tantalum ruthenium phosphide (Ta2Ru5P) in #55 / DFT (r2SCAN) / states at the Fermi level per eV per atom of its element (Ta 5d) 0.15 / states at the Fermi level per eV per atom of its element (Ru 4d) 0.40 / states at the Fermi level per eV per atom of its element (P 3p) 0.059